* interstitial La in amorphous ZrSiO4, in the +2 charge state, mean over the most stable site of each cell: r²SCAN (remark: this method missed its lab check; a learned potential made the glass; charge or spin leaves the guest in some cells) minimum interatomic distance to La 2.41 Å